Calculated properties

[DFT-r2SCAN] AuBiMg2 (P4/mmm, tetragonal): bulk modulus B = 60 GPa